DFT results

VHgS2 (No. 26) / r2SCAN meta-GGA / formation energy -0.8 eV/atom
Ba3P2O2S6 (No. 164) / r2SCAN+rVV10 / mean electron effective mass 0.53 m_e
ScIn4 (I4/m) / r2SCAN meta-GGA / interband ε2 (3 eV) 15 / interband ε2 (5 eV) 3.3
Bi3La4Ca2N2 (No. 139) / r2SCAN+rVV10 / resistivity times mean free path along worst axis 400 ×10⁻¹⁶ Ω m²